Computed values

* tetragonal cobalt disilicide (I4/mcm, tetragonal): DFT-PBEsol formation enthalpy -0.47 eV per atom [experiment: CoSi2 (Fm-3m): formation enthalpy -24.6 kcal/mol (298 K)]
* trigonal TiNiCl6 (P-31m, trigonal): r²SCAN+rVV10 (remark: doubtful) orientationally averaged effective hole mass (harmonic average) 1.384 m₀
* NbAu4 (I4/mmm): SevenNet-l3i5 (machine-learned potential) B0 157 GPa
* trigonal Ga2AlBP3Sb (P3m1, trigonal), +1.5% (0001) biaxial strain: DFT-HSE06 electronic density of states near the Fermi level (within about 0.2 eV) 0.052 states/eV per atom